Q: What does r2SCAN give for tetragonal Cu4MnSe4 (I-42m)?
A: The lattice parameter a is 5.571 Å, the unit-cell parameter c is 11.26 Å, the density is 5.940 g cm⁻³, the mean distance to the closest neighbouring atom is 2.417 Å and the average distance between Se and its 5 nearest neighbours is 2.431 Å.

Task: estimate the r2SCAN result for Fr2NiCl6 (Fm-3m).
Answer: lattice parameter a 10.44 Å

Task: estimate the PBEsol result for Mg3HfCo8 (P3m1).
Answer: lattice parameter a 4.752 Å and unit-cell parameter c 7.791 Å

Task: estimate the r2SCAN result for trigonal Ni2H (P-3m1).
Answer: lattice parameter a 2.517 Å, unit-cell parameter c 4.189 Å, density 8.555 g cm⁻³, mean distance to the closest neighbouring atom 1.815 Å and smallest interatomic separation 1.815 Å

Q: What does PBEsol give for ZrTiGe2Te2 (P4mm)?
A: The lattice parameter a is 3.788 Å and the unit-cell parameter c is 8.338 Å.

Task: estimate the r2SCAN result for mercury substituting for silver in hexagonal K2AgCuTe2 (P-6m2) (1 in 4).
Answer: lattice parameter a 4.701 Å, unit-cell parameter c 9.745 Å, mean distance between the dopant and its 3 nearest neighbours 2.832 Å and lattice volume change on a per-atom basis 2.102 %

Task: estimate the r2SCAN result for tetragonal Ti3Ru2Rh (P4/mmm).
Answer: lattice parameter a 3.087 Å, unit-cell parameter c 9.167 Å, density 8.526 g cm⁻³, mean distance to the closest neighbouring atom 2.654 Å and average distance between Rh and its 8 nearest neighbours 2.679 Å

Q: What does PBEsol give for tetragonal MgMnSe2 (P-4m2)?
A: The lattice parameter a is 4.167 Å, the unit-cell parameter c is 5.824 Å, the density is 3.895 g cm⁻³, the mean distance to the closest neighbouring atom is 2.528 Å and the average distance between Se and its 4 nearest neighbours is 2.542 Å.